Crystal & Space group & Method & Incompressibility [GPa] \\
\hline
Gd$_3$NTe$_3$ & Pnma & r²SCAN & 46 \\